tetragonal HfTiCrIr (space group I4/mmm) was studied in optPBE-vdW, where its net spin moment equals 0.17 μB/atom. Gd2Co2BC3 (space group P1) was studied in GGA-PBEsol, where its net spin moment equals 1.71 μB/atom. FePd3Cu (space group Cmcm) was studied in r²SCAN+rVV10, where its net spin moment equals 0.83 μB/atom. Within HISS, a (110) slab of orthorhombic NiMoO4 (nickel molybdate) (space group Cmcm) (9.4 Å thick) is found to have a net spin moment of 0.33 μB/atom. Within r²SCAN, tetragonal MnFeHfSi2 (space group I-4m2) is found to have a net spin moment of 0.71 μB/atom. a rhombohedral FeCu2Al4(0001) slab (space group R-3m) (6.6 Å thick) was studied in PBEsol+SOC, where its net spin moment equals 0.09 μB/atom. Within r²SCAN, the (100) surface of FeCoPt4Ni2 (space group I4/mmm) (3.8 Å film) is found to have a net spin moment of 1.13 μB/atom. an orthorhombic MnFe7(010) slab (space group Cmmm) (3.9 Å thick) was studied in r²SCAN, where its net spin moment equals 2.96 μB/atom. Within PBEsol+SOC, rock-salt neptunium arsenide is found to have a net spin moment of 1.62 μB/atom. Within v2-sregTM, rhombohedral LaMnO3 (lanthanum manganite) (space group R-3c) is found to have a net spin moment of 0.80 μB/atom. a tetragonal CoPtNi2Al2(110) slab (space group P4mm) (6.0 Å thick) was studied in HSE06 (remark: doubtful: the cells may be in different spin or electronic states, so their differences needn't come from the stated change), where its net spin moment equals 0.46 μB/atom. The (110) surface of VCrRuGa (space group F-43m) (8.4 Å film) was studied in WC (remark: doubtful), where its net spin moment equals 0.55 μB/atom. a hexagonal Mn2Fe5Co(11-20) slab (space group P-6m2) (3.7 Å thick) was studied in r²SCAN, where its net spin moment equals 3.13 μB/atom. a tetragonal WCo3Al2(110) slab (space group P4/mmm) (3.9 Å thick) was studied in PBEsol+SOC, where its net spin moment equals 0.28 μB/atom. MnFeCo20Ni2 (space group Amm2) was studied in BEEF-vdW (remark: doubtful: the result may owe much to the strain of another method's geometry), where its net spin moment equals 1.54 μB/atom. Within GGA-PBEsol, a (11-20) film of V2IrC (~7 Å thick, indexed on the ordered crystal's axes, outermost Ir replaced by Co) is found to have a net spin moment of 0.05 μB/atom.